DFT results

MgCdHg4Te6 (P3m1), +1.5% biaxial strain in the (0001) plane by PET-OMat-S (machine-learned potential) (remark: without LO-TO splitting) -> top zone-centre optical mode 242 cm⁻¹
rhombohedral LuScCS (R3m, no. 160) by DFT (r2SCAN) -> average volume per atom 16.3 Å³/atom
rhombohedral Al7P6As (R3m, no. 160) by DFT (r2SCAN) -> lowest optical-branch frequency at the BZ center (negative for an imaginary mode) 54.07 cm⁻¹, average κ_L at room temperature 58.13 W/m-K, lattice contribution to the thermal conductivity normal to the c axis at room temperature 69.89 W/m-K, lattice thermal conductivity in the c direction at room temperature 34.62 W/m-K, Tr(κ_L)/3 at room temperature with zero isotopic mass variance 58.13 W/m-K
trigonal Ga4Al2As5Sb (P3m1, no. 156) by DFT (r2SCAN) -> lowest optical-branch frequency at the BZ center (negative for an imaginary mode) 37.78 cm⁻¹, average κ_L at room temperature 28.00 W/m-K, lattice contribution to the thermal conductivity normal to the c axis at room temperature 32.53 W/m-K, Tr(κ_L)/3 at room temperature with zero isotopic mass variance 28.53 W/m-K
hexagonal YMnPb (P63/mmc, no. 194) by DFT (r2SCAN) -> lowest optical-branch frequency at the BZ center (negative for an imaginary mode) -73.62 cm⁻¹
orthorhombic TiSiO4 (titanium orthosilicate) (Pnc2, no. 30) by optB86b-vdW -> direction-averaged hole mass m_h (harmonic mean) 1.470 m_0
rhombohedral Pb3HgSTe3 (R3m, no. 160) by DFT (r2SCAN) (remark: doubtful: the gap is so narrow that the bands may be inverted) -> m_e* 0.19 m_0
rhombohedral Y2PtTe (R-3m, no. 166) by DFT (PBEsol) -> near-Fermi-level density of states (DOS, window half-width ≈ 0.2 eV) 0.574 states/eV per atom, avg. Fermi velocity v_F 3.568 10⁵ m/s, Voigt–Reuss–Hill shear modulus 30.98 GPa, Hill-averaged Young's modulus 81.41 GPa, C11 112.2 GPa, C12 42.23 GPa
monoclinic Sc3Se2S2 (C2/m, no. 12) by DFT (r2SCAN) -> ΔH_f -2.12 eV atom⁻¹
ZrPtAg2 (Cmcm) by MACE-MPA-0 (machine-learned potential) -> lowest optical-branch frequency at the BZ center (negative for an imaginary mode) 29.79 cm⁻¹
trigonal CoCuSn2 (P-3m1, no. 164) by TM -> ΔH_f -0.10 eV atom⁻¹
orthorhombic MgZnSe2 (Pmn21, no. 31) by DFT (r2SCAN) (remark: without LO-TO splitting) -> top zone-centre optical mode 315 cm⁻¹
orthorhombic CsTlCaBrI3 (Imm2, no. 44) by MACE-MPA-0 (machine-learned potential) -> average volume per atom 46.9 Å³/atom
LaZn2Sb (P4/mmm) by DFT (r2SCAN) -> average volume per atom 23.9 Å³/atom
tetragonal GeP (I4mm) by DFT (r2SCAN) -> bulk modulus K 86 GPa
tetragonal MgAc2O4 (I4/mmm, no. 139) by DFT (PBEsol) -> direction-averaged hole mass m_h (harmonic mean) 1.430 m_0, Voigt–Reuss–Hill shear modulus 79.38 GPa, Hill-averaged Young's modulus 200.6 GPa, C11 256.3 GPa, C12 62.97 GPa